Computed values

Ba3Au4 (space group R-3), Cu substituting for Au (site 1 of 3), 1 in 16 by vdW-DF3-opt1 => N(E) within ~0.4 eV of E_F 0.569 states/eV per atom